First-principles data

formula  space group  system  method  result
HfMgO₆SrZr  Pmm2, no. 25  -  PBEsol  density 5.664 g/cm³; mean distance to the nearest neighbour 2.083 Å; lattice constant a 5.781 Å; lattice constant b 5.786 Å; lattice constant c 4.186 Å; mean distance from the Zr site to its 5 nearest neighbours 2.053 Å
CrLiO₆Si₂  C2/c, no. 15  magnetic moments reversed on every other (001) plane  r2SCAN  density 3.440 g/cm³; mean distance to the nearest neighbour 1.688 Å
N₂NiSn  P3m1, no. 156  -  PBE  density 6.521 g/cm³; mean distance to the nearest neighbour 2.015 Å; lattice constant a 3.255 Å; lattice constant c 5.699 Å; mean distance from the Ni site to its 4 nearest neighbours 1.976 Å
wurtzite GeSi  P6₃mc, no. 186  -  r2SCAN  density 3.926 g/cm³; mean distance to the nearest neighbour 2.396 Å; lattice constant a 3.905 Å; lattice constant c 6.453 Å; shortest distance from Si to another atom 2.396 Å
HfSe₈Zr₃  C2/c, no. 15  -  PBEsol  density 6.490 g/cm³; mean distance to the nearest neighbour 2.627 Å; lattice constant a 8.041 Å; lattice constant b 26.50 Å; lattice constant c 6.570 Å; β of the conventional cell 127.6 °
Se₄TaY  P6̄m2, no. 187  -  r2SCAN+D3(BJ)  density 6.527 g/cm³; mean distance to the nearest neighbour 2.724 Å; lattice constant a 3.586 Å; lattice constant c 13.38 Å; mean distance from the Y site to its 6 nearest neighbours 2.817 Å
PbSSeZn  R3m, no. 160  -  PBE  density 5.441 g/cm³; mean distance to the nearest neighbour 2.539 Å; lattice constant a 4.135 Å; lattice constant c 23.72 Å; mean distance from the Pb site to its 4 nearest neighbours 2.907 Å
GeO₄Ti  Pnc2, no. 30  -  r2SCAN  density 5.251 g/cm³; mean distance to the nearest neighbour 1.870 Å; lattice constant a 4.852 Å; lattice constant b 4.472 Å; lattice constant c 5.378 Å; mean distance from the Ti site to its 6 nearest neighbours 1.971 Å